First-principles data

crystal, functional, remark, segregation energy from its most stable site in bulk Ru (negative if bound) [eV]
Sc transport along the (101̄1)/[12̄10] symmetric tilt grain boundary in hexagonal close-packed Ru, RPBE, the same calculation in r2SCAN missed its lab check, -0.46